First-principles data

PBE gives orthorhombic CoPtPdNi (Pmmm, no. 47) a net magnetic moment μ of 0.86 μB per atom. r²SCAN predicts that cubic Cs2MoZnF6 (Fm-3m, no. 225) has a net magnetic moment μ of 0.20 μB per atom. revPBE gives CaCo4O8 (R-3m) a net magnetic moment μ of 0.15 μB per atom. PBE predicts that trigonal CoCuAl (P3m1, no. 156) has a net magnetic moment μ of 0.34 μB per atom. LDA predicts that Ca2VNbO6 (P4/mmm) has a net magnetic moment μ of 0.05 μB per atom. PBE predicts that orthorhombic PdRuFe4 (Cmme, no. 67) ((001) plane strained biaxially by +1.2%) has a net magnetic moment μ of 1.91 μB per atom. RPBE predicts that cubic Mn3Ge (Pm-3n, no. 223) has a net magnetic moment μ of 0.60 μB per atom. As measured, Mn3Ge (D0_22, I4/mmm) has a saturation moment per atom of 0.23 μB (298 K, composition Mn3.4Ge). PBE+U predicts that cubic EuZr3O4F6 (Fm-3m, no. 225) has a net magnetic moment μ of 0.50 μB per atom. PBE gives orthorhombic Ir2Co3 (Immm, no. 71) ((001) plane strained biaxially by -0.75%) a net magnetic moment μ of 0.95 μB per atom. HSE06 predicts that PrSmO3 (P3m1) has a net magnetic moment μ of 1.40 μB per atom. WC predicts that orthorhombic RuFe (Cmmm, no. 65) has a net magnetic moment μ of 1.60 μB per atom. AM05 gives tetragonal BaFe2PbO6 (P4/mmm, no. 123) a net magnetic moment μ of 0.73 μB per atom.